First-principles data

LaNbB4 (P6/mmm) was studied in LDA, where its formation energy per atom equals -0.65 eV/atom.